First-principles data

[HSE12s] (010) Y6N5F surface (space group C2/m), film thickness 15.5 Å: work function Φ = 2.99 eV